compound, theory, remark, result
Fm-3m SrSe(100) on Fm-3m Na2Te(111), r²SCAN+rVV10, -, work of separation 0.46 J/m²; shortest distance across 2.82 Å; interface dipole 0.29 eV
Pm-3m VRh3(100) on I41/amd TiO2(112), r²SCAN+rVV10 with HSE06 band edges, this method failed a lab check: a barrier's change between two metals on one substrate, electron barrier 0.30 eV; hole barrier 3.29 eV
"Y5Si3/Si (111) stack, with segregated Al", DFT-r2SCAN, -, interface energy 0.16 J/m²
TaON (100)/Ba2ZrS4 (001) heterointerface, r²SCAN+rVV10 with HSE06 band edges, -, valence offset (film less substrate) -1.37 eV; conduction offset (film less substrate) 0.34 eV
RuSi (100)/TiO2 (100) (P42/mnm) heterointerface, r²SCAN+rVV10 with HSE06 band edges, -, valence offset (film less substrate) 2.69 eV; conduction offset (film less substrate) 0.02 eV
Fm-3m DyH2(111) on P42/mnm MgF2(100), r²SCAN+rVV10 with HSE06 band edges, this method failed a lab check: a barrier's change between two metals on one substrate; 4f levels left out, electron barrier 1.57 eV; hole barrier 8.06 eV
Nb (100)/SrS (100) interface, r²SCAN+rVV10 with HSE06 band edges, this method failed a lab check: a barrier's change between two metals on one substrate, electron barrier 0.30 eV; hole barrier 3.11 eV
I-42d CuInTe2(110) on F-43m AgI(110), r²SCAN+rVV10, not checked against measurements, valence offset (film less substrate) 0.80 eV; conduction offset (film less substrate) -0.46 eV
Ba(110) on TaC(001) (rock salt structure), r²SCAN+rVV10, -, work of separation 1.33 J/m²; work of adhesion (at most twice the metal's surface energy) 0.80 J/m²; contact angle 0 degrees; spacing 2.77 Å
ScTe3 bilayer, r²SCAN+rVV10, this method failed a lab check: work of separation, work of separation 0.389 J/m²
As2Te3 (100) on orthorhombic BaTiO3 (100), r²SCAN+rVV10, -, work of separation 0.31 J/m²; shortest distance across 2.86 Å; interface dipole -0.54 eV
amorphous Si0.7Ca0.3O1.7 on Si, DFT-r2SCAN, a learned potential made the glass; this method failed its lab check, insulator density 2.400 g/cm³; insulator's optical permittivity 2.329